Computed values

Calculations on CaLa2ThN4 in #139 with r²SCAN shifted to the HSE06 gap yield a RI (long-wavelength limit) of 2.69, an ion-clamped dielectric constant of 7.23, a n at 589 nm of 3.10, a Δn(λ → ∞) of 0.028, a double refraction for 589 nm light of 0.054 and a photon energy hν at the 1 per micron onset of direct absorption of 1.72 eV.